Computed values

Q: What does GGA-PBEsol give for GeBiInSe4 (I-4m2)?
A: The enthalpy of formation is -0.26 eV per atom.